First-principles data

## α-cristobalite silicon(IV) oxide
DFT-r2SCAN results
energy relative to the P3221 structure: 6.72 meV/atom